DFT results

We ran r2SCAN+U on NiV(BO3)2 (space group P-1) and found that its averaged Ni self-IFC is 183 N/m, its averaged V self-IFC is 381 N/m, its averaged B self-IFC is 583 N/m and its averaged O self-IFC is 341 N/m.
When BiCd₄O₁₀B₃ (space group Cm, monoclinic) is calculated with r2SCAN, the average electronic dielectric constant is 4.00.